| crystal | case | functional | remark | initial-state O 1s binding-energy shift (relative to its element's mean in the defect-free film) [eV] | initial-state O 1s binding-energy shift (relative to the same atom without the defect) [eV] |
|---|---|---|---|---|---|
| InGaZnO4 (amorphous, low density, 5.53 g/cm³) | O atom (bonded to 3 In; 3.11 Å from the defect) at an O vacancy (charge 0; the missing O was bonded to 2 In and 2 Ga; nearest metals Ga at 1.7 Å, In at 1.8 Å, In at 2.4 Å, Ga at 2.5 Å and In at 3.3 Å) | r²SCAN | not checked against measurements; a learned potential made the glass; with the core hole its sign may differ | -0.18 | 0.08 |